Simulation summary

Ba3Mo2O9 (R-3c), element: Cu by the filling of voids (r2SCAN) => Cu atoms taken up per formula unit 2